Computed values

M06-SX run on Cs2Rb2Na8As3P (space group Fmm2) (remark: doubtful: it includes the strain energy of another functional's geometry) finished: energy relative to the composition-weighted average of CsRbNa4As2 and CsRbNa4P2 in their Pmm2 forms = 0.284 meV per atom